{"formula": "ordered HgI₀.₅Br₀.₅", "sg": "#107", "xc": "r2SCAN+rVV10", "electron mass (in the ab plane) [m_e]": 0.82, "electron mass (along c) [m_e]": 0.12}
{"formula": "NaLiHfF₆ (sodium lithium hafnium fluoride)", "sg": "#163", "xc": "r2SCAN", "electron mass (in the ab plane) [m_e]": 6.8, "electron mass (along c) [m_e]": 8.9}
{"formula": "La₄Ti₃O₁₂ (lanthanum titanium oxide)", "sg": "#2", "xc": "r2SCAN", "electron mass (at 10° from b) [m_e]": 5.5, "electron mass (at 15° from a) [m_e]": 14}
{"formula": "manganese(III) orthophosphate (MnPO₄)", "sg": "#62", "xc": "r2SCAN+U", "electron mass (along b) [m_e]": 0.75, "electron mass (along a) [m_e]": 2.4}